First-principles data

crystal  case  functional  remark  (+2/+1) CTL above the VBM [eV]  pressure dependence of the (+2/+1) level above EV, d(ET − EV)/dP [meV/GPa]  d(EC − ET)/dp, +2/+1 level [meV/GPa]
alpha-quartz silicon(IV) oxide  Au_{i}, lowest-energy configuration for each charge state  DD-r2SCAN  not checked against measurements  2.22  86  43